| formula | space group | theory | result |
|---|---|---|---|
| A15 Mo$_3$Ge | Pm$\bar{3}$n | DFT (r2SCAN) | root-mean-square Fermi velocity 6.32 10⁵ m/s; plasma frequency along a 5.77 eV; plasma frequency along b 5.77 eV; plasma frequency along c 5.77 eV |
| Li$_2$CuSn | Fm$\bar{3}$m | DFT (r2SCAN) | spin polarisation of the current, negative for the minority spin 0.00 %; lowest plasma frequency of any direction 7.51 eV; highest plasma frequency of any direction 7.51 eV; resistivity times mean free path 9.5 10⁻¹⁶ Ω m²; resistivity times mean free path, along the best axis 9.5 10⁻¹⁶ Ω m²; resistivity times mean free path, along the worst axis 9.5 10⁻¹⁶ Ω m² |